Computed values

Within PBEsol, zinc blende GaN with Zn on 16.7% of the cation sites and Ge on 16.7% of the cation sites (stress-free, one quasi-random Ga32Zn8Ge8N48 cell) (remark: not checked against measurements) is found to have a total energy difference with respect to the wurtzite phase of -13.0 meV per formula unit.
B1-phase Zn0.67Mg0.33O with Be occupying 4.17% of cation sites (stress-free, one quasi-random Zn30Mg16Be2O48 cell) was studied in PBEsol (remark: the same calculation in r2SCAN+rVV10 missed its lab check), where its total energy difference with respect to the wurtzite phase equals 103.4 meV per formula unit.
Within r²SCAN, rock salt Zn0.67Mg0.33O with Se on 8.33% of the anion sites (stress-free, one quasi-random Zn32Mg16O44Se4 cell) (remark: the same calculation in r2SCAN+rVV10 missed its lab check) is found to have a total energy difference with respect to the wurtzite phase of 181.4 meV per formula unit.
Within HSE06 on r2SCAN+rVV10 geometries, zinc blende AlN with Ga on 8.33% of the cation sites and Y on 8.33% of the cation sites (stress-free, one quasi-random Al40Ga4Y4N48 cell) (remark: not checked against measurements) is found to have a total energy difference with respect to the wurtzite phase of 56.5 meV per formula unit.